Q: What does HSE06 give for the point defect V_O^{0} (site 3 of 4) in MgHfTi2O7 (C2, #5) (33-atom supercell)?
A: The average outward relaxation of the first-neighbor shell around the defect is -0.255 Å and the maximum host-atom displacement is 0.360 Å.

Q: What does r2SCAN give for the point defect Sb_As^{0} (site 3 of 3) in In4Ga2As3Sb3 (Pm, #6) (24-atom supercell)?
A: The average outward relaxation of the first-neighbor shell around the defect is 0.115 Å and the maximum host-atom displacement is 0.134 Å.

Q: What does r2SCAN give for a neutral Ge vacancy (next to 3 Ge, 3 Nb, 2 Si and 2 Ti) in TiSiNbGe3 (C2) (36-atom cell)?
A: The average outward relaxation of the first-neighbor shell around the defect is -0.037 Å and the maximum host-atom displacement is 0.214 Å.

Task: estimate the r2SCAN result for the point defect V_Sn^{0} (site 3 of 4) in Si5GeSn4 (Imm2, #44) (30-atom supercell).
Answer: average outward relaxation of the first-neighbor shell around the defect -0.209 Å and maximum host-atom displacement 0.322 Å

Q: What does r2SCAN give for the point defect Hf_In^{0} in Sc2HfInC (P4/mmm, #123) (30-atom supercell)?
A: The average outward relaxation of the first-neighbor shell around the defect is -0.033 Å and the maximum host-atom displacement is 0.082 Å.

Q: What does r2SCAN give for a neutral Ca vacancy in Ca2PdNi3As4 (P-4m2) (30-atom cell)?
A: The average outward relaxation of the first-neighbor shell around the defect is -0.015 Å and the maximum host-atom displacement is 0.053 Å.

Task: estimate the r2SCAN result for the point defect In_As^{0} in In4GaNAs4 (I-4, #82) (30-atom supercell).
Answer: average outward relaxation of the first-neighbor shell around the defect 0.124 Å and maximum host-atom displacement 0.275 Å

Task: estimate the r2SCAN result for a neutral Si vacancy in Y2Pt5Si2 (P4/mmm) (36-atom cell).
Answer: average outward relaxation of the first-neighbor shell around the defect -0.079 Å and maximum host-atom displacement 0.110 Å

Task: estimate the r2SCAN result for the point defect V_Al^{0} (8-fold site) in Ru3Ir2Cu2Al3 (P-1, #2) (30-atom supercell).
Answer: average outward relaxation of the first-neighbor shell around the defect -0.131 Å and maximum host-atom displacement 0.200 Å

Q: What does r2SCAN give for the point defect Hf_In^{0} in HfFeRhIn (F-43m, #216) (32-atom supercell)?
A: The average outward relaxation of the first-neighbor shell around the defect is -0.057 Å and the maximum host-atom displacement is 0.064 Å.

Task: estimate the r2SCAN result for a neutral Pt-on-Ta antisite in TaPt (P4/nmm) (32-atom cell).
Answer: average outward relaxation of the first-neighbor shell around the defect 0.009 Å and maximum host-atom displacement 0.024 Å

Task: estimate the r2SCAN result for the point defect V_Mn^{0} in Cs2NaMnH6 (P-3m1, #164) (60-atom supercell).
Answer: average outward relaxation of the first-neighbor shell around the defect 1.031 Å and maximum host-atom displacement 1.046 Å

Task: estimate the r2SCAN result for the point defect V_Sc^{0} in ScHf2NiCu2Al3 (Amm2, #38) (36-atom supercell).
Answer: average outward relaxation of the first-neighbor shell around the defect -0.014 Å and maximum host-atom displacement 0.050 Å

Q: What does r2SCAN give for the point defect V_Nb^{0} (next to 3 Nb and 5 Ru) in Nb2Ru (P-3m1, #164) (54-atom supercell)?
A: The average outward relaxation of the first-neighbor shell around the defect is -0.001 Å and the maximum host-atom displacement is 0.072 Å.

Q: What does r2SCAN give for the point defect Pb_Te^{0} in PbTe2 (Pa-3, #205) (24-atom supercell)?
A: The average outward relaxation of the first-neighbor shell around the defect is -0.027 Å and the maximum host-atom displacement is 0.078 Å.

Task: estimate the r2SCAN result for the point defect Ir_Ta^{0} in ZrTa2Ir2Ga2 (R-3m, #166) (28-atom supercell).
Answer: average outward relaxation of the first-neighbor shell around the defect -0.021 Å and maximum host-atom displacement 0.661 Å

Q: What does r2SCAN give for a neutral Zr vacancy in Zr3SnTe8 (P63mc) (24-atom cell)?
A: The average outward relaxation of the first-neighbor shell around the defect is -0.159 Å and the maximum host-atom displacement is 1.207 Å.

Task: estimate the r2SCAN result for the point defect V_Zr^{0} in ZrNbGe2Sb2 (P4mm, #99) (24-atom supercell).
Answer: average outward relaxation of the first-neighbor shell around the defect -0.033 Å and maximum host-atom displacement 0.157 Å

Task: estimate the r2SCAN result for the point defect Pt_Ti^{0} in Ti2PtPd (Cmmm, #65) (32-atom supercell).
Answer: average outward relaxation of the first-neighbor shell around the defect -0.019 Å and maximum host-atom displacement 0.135 Å

Q: What does r2SCAN give for the point defect V_Ga^{0} in SrZn3Ga2 (P6/mmm, #191) (36-atom supercell)?
A: The average outward relaxation of the first-neighbor shell around the defect is -0.067 Å and the maximum host-atom displacement is 0.073 Å.

Task: estimate the PBEsol result for the point defect Vac_Fe^{0} in FeVO4 (Imma, #74) (24-atom supercell).
Answer: average outward relaxation of the first-neighbor shell around the defect 0.154 Å and maximum host-atom displacement 0.245 Å

Q: What does PBEsol give for a neutral Mg vacancy in Mg2GdNi9 (R-3m) (36-atom cell)?
A: The average outward relaxation of the first-neighbor shell around the defect is -0.014 Å and the maximum host-atom displacement is 0.164 Å.

Q: What does r2SCAN give for a neutral As vacancy (site 3 of 3) in In4GaP2As3 (P1) (30-atom cell)?
A: The average outward relaxation of the first-neighbor shell around the defect is -0.222 Å and the maximum host-atom displacement is 0.565 Å.

Q: What does r2SCAN give for the point defect V_O^{0} in SrW4O12 (Im-3m, #229) (34-atom supercell)?
A: The average outward relaxation of the first-neighbor shell around the defect is 0.077 Å and the maximum host-atom displacement is 0.174 Å.

Task: estimate the r2SCAN result for a neutral Au-on-Nb antisite in NbCo4Au (F-43m) (24-atom cell).
Answer: average outward relaxation of the first-neighbor shell around the defect 0.013 Å and maximum host-atom displacement 0.058 Å

Q: What does r2SCAN give for a neutral Al-on-Ga antisite in GaAlB2P4 (Pm) (64-atom cell)?
A: The average outward relaxation of the first-neighbor shell around the defect is 0.003 Å and the maximum host-atom displacement is 0.014 Å.

Task: estimate the HSE06 result for a neutral O vacancy (site 1 of 2) in ScInO3 (R3) (40-atom cell).
Answer: average outward relaxation of the first-neighbor shell around the defect -0.061 Å and maximum host-atom displacement 0.560 Å

Task: estimate the r2SCAN result for the point defect V_Si^{0} in MgZn3Si2O8 (C2, #5) (28-atom supercell).
Answer: average outward relaxation of the first-neighbor shell around the defect 0.224 Å and maximum host-atom displacement 0.495 Å

Task: estimate the r2SCAN result for the point defect V_In^{0} (next to 12 Cu) in NiCu5In2 (P4/mmm, #123) (32-atom supercell).
Answer: average outward relaxation of the first-neighbor shell around the defect -0.107 Å and maximum host-atom displacement 0.138 Å

Q: What does r2SCAN give for a neutral Ge vacancy in PdPtGe (P63mc) (36-atom cell)?
A: The average outward relaxation of the first-neighbor shell around the defect is -0.057 Å and the maximum host-atom displacement is 0.131 Å.

Q: What does r2SCAN give for a neutral Ni-on-Fe antisite in Fe2Ir9Ni (P4/mmm) (48-atom cell)?
A: The average outward relaxation of the first-neighbor shell around the defect is 0.006 Å and the maximum host-atom displacement is 0.050 Å.

Task: estimate the r2SCAN result for a neutral Au vacancy (8-fold site) in MgAu6 (P4/mmm) (28-atom cell).
Answer: average outward relaxation of the first-neighbor shell around the defect -0.061 Å and maximum host-atom displacement 0.062 Å